Computed values

bulk GaP (F-43m) in which Se substitutes for 6.25% of the P (N_Se = 1.5×10²¹ cm⁻³), periodic dopants in charge state q = 0, undoped lattice parameters from r2SCAN, w/o SOC
functional: TASK on r2SCAN geometries
remark: the same calculation in HSE06 missed its lab check; the sampled k-points may miss some valleys
Fermi level above the valence band edge: 2.684 eV
optical effective mass of the electrons: 0.396 m_e
unscreened plasma energy: 2.32 eV

unsupported (111) nanosheet comprising 5 cationic layers of orthorhombic Pbcn-Hf0.5Zr0.5O2, alternating Hf/Zr planes, NH replacing O at a coverage of 2 per 48 Å² per side, indexed to a 4.9 × 5.7 × 5.2 Å cell
functional: r2SCAN+rVV10
remark: not checked against measurements; the bare film is only metastable; it may have no barrier to the lower form; sensitive to the arrangement of H; only metastable
change in ionisation energy from the bare film (from the bulk band edge, mean of both faces): -0.67 eV

isolated Ir atom dissolved in a-SiOₓ of composition x = 1.75, total charge 0, sample mean over the set of cells
functional: DD-PBE0 on r2SCAN geometries
remark: not checked against measurements; the glass is a bond-switching model
barrier to migrate 10 Å from its lowest site: 3.65 eV

amorphous In-Ga-Zn oxide (In:Ga:Zn = 5:1:3), Zn atom (bonded to 4 O; 3.87 Å from the defect) at an O vacancy holding two H (charge +2; as one H on metal and a hydroxyl; the missing O was bonded to 2 In, 1 Ga and 1 Zn; nearest metals In at 2.2 Å, Zn at 2.2 Å, In at 2.3 Å, Ga at 2.3 Å and In at 3.4 Å)
functional: LAK on r2SCAN geometries
remark: such values missed their lab check; a learned potential made the glass
quadrupole coupling C_Q of ⁶⁷Zn: 28.2 MHz

wurtzite AlN in P63mc, Sc on Al's site next to Si on Al's site, charge 0, spin 1/2, about C1 symmetry, nucleus: Si with 4 N at 1.71 to 1.79 Å, part of the defect, 3.18 Å from the atom with the most spin
functional: HSE06
remark: the isotropic part lacks core polarization
principal ²⁹Si hyperfine value (smallest in size): -33.7 MHz
principal ²⁹Si hyperfine value (middle in size): -34.2 MHz
principal ²⁹Si hyperfine value (largest in size): -39.3 MHz

hafnon (hafnium(IV) silicate), Si_Hf-Va_Hf pair, most favourable atomic arrangement for each defect charge
functional: DD-r2SCAN
remark: not checked against measurements
relaxation volume (charge -1, Fermi level at the valence band top): 5.6 Å³
relaxation volume (charge -1, Fermi level at the conduction band bottom): 1.7 Å³

reaction Rh(CH2CHCHCH2)(Cp)* → Rh(cyclo[CCHCHCHCH])(CH2CHCHCH2)* + H* on Rh(211) precovered with 1.7 (Cp) per nm², surface cell area 1.78 nm²
functional: harmonic transition-state theory on RPBE//rev-vdW-DF2
remark: the layer rearranges into a higher form than its reference, and a lower one may exist; the search may have missed a lower arrangement of the layer; may be too fast, as any rise to the separated fragments isn't counted
log10 of the reaction probability per collision from the gas (300 °C, if the layer doesn't block it): -13.5

zinc-blende AlAs in F-43m, Be on Al's site next to O on As's site, charge 0, C3v symmetry, local vibrational mode: the 3rd highest of 7
functional: HSE06 at r2SCAN's lattice
remark: may lie within the host's longitudinal optical band
harmonic wavenumber (64-site cell, one k-point): 417 cm-1

a-ZnSnO3, reaction Zn-O + H2 → Zn-H + H-O of one molecule with one Zn-O bond, one reaction site chosen for a low transition state: 2 Å bond, attacked Zn 4-fold coordinated by O, leaving O linked to 1 Zn and 2 Sn, making angles of 102° and 117° with the bond
functional: r2SCAN+rVV10
remark: a learned potential made the glass
calculated gap of the cell at Γ (before the molecule comes): 1.22 eV
calculated gap of the cell at Γ (with the molecule beside it, before it reacts): 1.33 eV

HF2⁻ attack on an InF2(H2O)-NHIn(OH)2(H2O) cluster representing InN with In–N bond rupture in aqueous medium, 3 additional explicit H₂O, etchant at 1 mol L⁻¹, path starting with binding of the new group at the metal center
functional: r2SCAN-D4/SMD//B3LYP-D4
remark: this method missed its lab check; the metal has fewer neighbors than in many solids, so may react far more easily than its film; the metal may hold too few waters; ωB97M-V's barriers on metals are below measured ones; forms with a further bridge, which can be much lower, were left out
Gibbs energy barrier at 25 °C (largest rise from the reactants or any minimum reached first, even off the path): 68.6 kJ/mol
log10 of the Eyring rate per bond in s⁻¹ (25 °C, 1 mol/L of etchant): 0.8

reaction Al(C2H5)(Cp)* → Al(C2H5)* + (Cp)* on Al/Ru-terminated RuAl(110)
functional: RPBE//rev-vdW-DF2
remark: this method puts whole depositions too far uphill; an adsorbate's ring lies on the surface, and has nearly left its metal
reaction energy (each species adsorbed separately): -0.52 eV

SiH2Cl2 adsorbed on Ni/Si-terminated NiSi(010) (axes b < a < c)
functional: rev-vdW-DF2
remark: an adsorbate has partly split
shortest bond from adsorbate Cl to surface Si: 2.19 Å
shortest bond from adsorbate Si to surface Si: 2.37 Å
longest Cl-Si bond length within the adsorbate: 2.67 Å

Sc at the coincidence interface between Cu(111) and bcc Ta(110), solute at the most open Cu position (substitutional), 0.78 nm² per solute, 14:10 matched surface cells, 10.2° in-plane twist, 3.1% and -2.7% strain on Ta
functional: r2SCAN
remark: not checked against measurements; an idealized interface, with no sites tried inside the Ta
segregation energy from a substitutional site in bulk Cu (negative if bound): -0.01 eV

the aqueous reaction SiH(CH3)2(OSiH3) + H2O → SiH(OH)(CH3)2 + SiH3(OH), undissociated molecules at 1 mol/L in pure water, no explicit solvent
functional: DLPNO-CCSD(T)/CBS//B3LYP-D4 plus ωB97M-V/SMD solvation
remark: checked against only a few measurements
Gibbs energy of reaction at 25 °C: 8.9 kJ/mol

H/Ge(001)-(2×1), H-covered everywhere but the reaction site, reaction AsH3(g) → AsH2* + H* (dissociative adsorption; AsH2 goes to the Ge atom and H to the Sn atom) at the two atoms of one dimer (bare Ge and bare Sn), 2.56 nm² surface cell
functional: r2SCAN+rVV10
remark: not checked against measurements
adsorption energy before reaction (negative if bound): -0.79 eV
reaction energy (from the separated reactants to the product): -1.54 eV

non-crystalline In–Ga–Zn oxide with [In]:[Ga]:[Zn] = 5:1:6, Zn atom (neighbours O at 1.84, 1.87 and 1.93 Å; nearest metal Zn at 3.01 Å; 2.29 Å from the defect) at an O vacancy (charge +2; the missing O was bonded to 4 Zn; nearest metals Zn at 2.0 Å, Zn at 2.1 Å, Zn at 2.1 Å, Zn at 2.3 Å and Ga at 3.3 Å)
functional: LAK on r2SCAN geometries
remark: such values missed their lab check; a learned potential made the glass
quadrupole coupling C_Q of ⁶⁷Zn: 54.7 MHz
field-gradient asymmetry η: 0.54

m-Hf0.5Zr0.5O2 (-111) slab in vacuum (P21/c, 6 cation layers), Hf and Zr in alternate planes, bare, doped with 1 La for Hf and 1 interstitial H per 44 Å² cell, dopants in the second cation layer
functional: r2SCAN+rVV10
remark: not checked against measurements
mean change on doping in the bond vectors of cation layer 1 (counted from the face near the dopants): 0.10 Å
mean change on doping in the bond vectors of cation layer 2 (counted from the face near the dopants): 0.25 Å
mean change on doping in the bond vectors of cation layer 3 (counted from the face near the dopants): 0.12 Å
mean change on doping in the bond vectors of cation layer 4 (counted from the face near the dopants): 0.03 Å
mean change on doping in the bond vectors of cation layer 5 (counted from the face near the dopants): 0.01 Å
mean change on doping in the bond vectors of cation layer 6 (counted from the face near the dopants): 0.00 Å

amorphous indium gallium zinc oxide (In:Ga:Zn = 2:1:3 in atomic ratio) with interstitial hydrogen, site average
functional: DD-PBE0 + transition-state theory with r2SCAN prefactors
remark: a learned potential made the glass; not checked against measurements; only 11 of 28 sites gave a value; in r2SCAN it would probably ionise first at some sites; a larger cell would probably lower r2SCAN's barrier at most sites
log10 of the lowest-barrier hop's rate per second (charge -1, from H on metal to a hydroxyl, at 100 °C): 0.2

N substituting for O, with H added, near the a-Al2O3/a-In3GaZn2O8 interface, depth in a-In3GaZn2O8 = 6.9 Å, relative to interface 1
functional: HSE06
remark: one site in one model
net spin moment (charge state +3): 1 μB
largest Hirshfeld spin of one atom, on N (charge state +3): 0.60 μB

IrCp adsorbed on Ir(100)
functional: rev-vdW-DF2
shortest bond from adsorbate Ir to surface Ir: 2.60 Å
longest Ir-C bond length within the adsorbate: 2.26 Å
longest C-C bond length within the adsorbate: 1.44 Å

α-cristobalite SiO2(101) with 4.9 single silanols per nm², S atom (in C2H6OSSb; bonded to H and Sb) of the adsorbed product of the step O-Sb(OEt)2* + H2S → O-Sb(OEt)(SH)* + EtOH (earlier: Sb(OEt)3 binds at O-H and loses OEt as EtOH), coverage 0.61 per nm²
functional: PBEsol ΔSCF on r2SCAN+rVV10 geometries
remark: not checked against measurements; the product may have lower forms; less sure, as electrons probably drifted into a level that the hole pulls down
core-level S 2p3/2 binding-energy shift (relative to S bonded to 2 H in gaseous H2S): -1.86 eV

SrTiO3 (strontium titanium trioxide) in Pm-3m, #221, (110) face, cubic perovskite, 16.6 Å slab, stepped surface, 5.52 × 7.81 Å surface cell, Ti atom 1.08 Å below the outermost atom
functional: r2SCAN
remark: in r2SCAN the structure is unstable, or nearly so, even before it's strained; may depend on the slab's thickness
Bader charge: 2.20 e
shortest Ti-O distance: 1.749 Å

the gas-phase ligand exchange W(CH3)3Br2 + Al(CH3)3 → W(CH3)4Br + Al(CH3)2Br
functional: PW6B95-D3(BJ)//ωB97X-D3(BJ)
remark: not checked against measurements; strong spin-orbit coupling is left out
reaction enthalpy at 298 K: -3.7 kJ/mol

indium gallium oxide (amorphous, 3 In per 1 Ga), O atom (neighbours Ga at 1.86 Å (which has 4 O), In at 2.23 Å (5 O), In at 2.26 Å (6 O), In at 2.59 Å (6 O); 2.4 Å from the defect) at an O vacancy (charge +2; the missing O was bonded to 3 In and 1 Ga; nearest metals In at 1.9 Å, In at 2.2 Å, Ga at 2.4 Å, In at 2.6 Å and In at 3.3 Å), spectral broadening 1 eV, measured ZnO peak used as the energy calibration standard
functional: r2SCAN with half a core hole
remark: such values missed their lab check; a learned potential made the glass
onset of the O K-edge absorption (where the cross-section reaches 0.25 Mb): 531.73 eV
centroid of the O K-edge absorption (over 528 to 548 eV): 538.29 eV
peak energy of the O K-edge absorption (1st of 3 peaks): 533.9 eV
peak energy of the O K-edge absorption (2nd of 3 peaks): 539.3 eV
peak energy of the O K-edge absorption (3rd of 3 peaks): 546.9 eV

clean Cu(110), ordered monolayer of the phosphonic acid C8H19O3P (R-PO(OH)2 → RPO3H* + ½ H2, R = octyl)
functional: rev-vdW-DF2
remark: not checked against measurements; a thicker slab binds a little more weakly; a small difference, which magnifies errors
reaction energy per added molecule (on going from 3.19 to 3.72 per nm², negative if favourable): -3.6 eV
reaction energy per added molecule (on going from 3.72 to 4.46 per nm², negative if favourable): -2.8 eV

Ge(110), with one H on each top Ge atom, after adsorbing 4.4 O per nm², removal of one surface atom as GeO(g), 1.36 nm² cell
functional: RPBE//r2SCAN+rVV10
remark: not checked against measurements; an upper bound
removal energy (at the easiest site found, with any ligands taken from the surface): 2.46 eV

non-crystalline In–Ga–Zn oxide with [In]:[Ga]:[Zn] = 2:1:1, Ga atom (neighbours O at 1.88, 1.89, 1.99 and 2.23 Å; H at 1.64 Å; nearest metal Zn at 2.93 Å; 1.64 Å from the defect) at an O vacancy with one H 3.7 Å away (charge -1; as H on metal; the missing O was bonded to 1 In, 1 Ga and 1 Zn; the metals nearest to the vacant site are In at 2.2 Å, In at 2.6 Å, Ga at 3.3 Å, Zn at 3.6 Å and Ga at 3.8 Å)
functional: r2SCAN ΔSCF
remark: not checked against measurements; a learned potential made the glass; it may ionize in a larger cell; metals trap two of the electrons, and in HSE06 such forms are almost never as stable as charge +1; includes a lasting rearrangement of the glass; without the cell's charged background, about 0.2 eV higher per unit of positive charge
core-level Ga 2p binding-energy shift (relative to its element's mean in the defect-free film): -0.45 eV

thermal Mo(C6H6)2–SiHCl3–H2 ABC ALD cycle for MoSi2 on the Mo/Si-terminated (110) face of tetragonal MoSi2, doses: 10 Pa for 2 s then 100 Pa for 10 s then 100 Pa for 10 s, with 5 s purges
functional: a mean-field microkinetic model on rev-vdW-DF2 (worse than guessing on published processes)
remark: this model missed its lab check; the model has no sink for the precursor's carbon, so any that stays limits growth; some by-products' volatility is assumed; no growth of MoSi2; that may be false, as this functional puts deposition too far uphill; the lack of growth may be false, as a ligand can't leave in the model
net Mo growth per cycle (100 °C): 0.00 atoms/nm²
net Si growth per cycle (100 °C): 0.00 atoms/nm²

single Ta adatom on the Ru(10-10) surface
functional: transition-state theory on PBEsol
remark: the same calculation in r2SCAN+rVV10 missed its lab check on barriers
rate per path of hopping in the easiest direction (25 °C): 6.4e+07 s⁻¹
rate per path of hopping in the easiest direction (100 °C): 5.9e+08 s⁻¹
rate per path of hopping in the easiest direction (250 °C): 7.4e+09 s⁻¹
rate per path of hopping in the easiest direction (400 °C): 3e+10 s⁻¹

alpha-quartz germanium(IV) oxide in P3121, #152, F_O-Y_Ge pair, charge -2, atom: Y with 4 O at 2.11 to 3.01 Å and 1 F at 2.23 Å, part of the defect
functional: PBEsol ΔSCF on r2SCAN geometries
remark: such values missed their lab check, which had only other elements
core-level Y 3d binding-energy shift (relative to Y on Ge's site at charge -1): -0.31 eV

slab of Si(110) whose top-layer atoms are each capped with one H, etch step (*Si)(*SiH)2Si• + CF3I(g) → (*Si)(*SiH)2SiI + CF3(g) (the dangling bond taking I from CF3I), 1.25 nm² surface cell
functional: transition-state theory on r2SCAN+rVV10
remark: this method missed its lab check on barriers; a barrierless path may exist; semilocal DFT tends to lower or remove radicals' barriers; the saddle may be that of another motion
log10 of the rate of crossing the barrier in s⁻¹ (from the gas at 1 Torr, per free site, 25 °C): 4.2
log10 of the rate of crossing the barrier in s⁻¹ (from the gas at 1 Torr, per free site, 250 °C): 2.9
log10 of the rate of crossing the barrier in s⁻¹ (from the gas at 1 Torr, per free site, 600 °C): 2.4

V_O in a-In-Si-O (In:Si = 5:1), mean across sites, E_F at CBM, reservoir ½O2
functional: HSE06
remark: a learned potential made the glass; not checked against measurements
formation energy (charge +2): 2.68 eV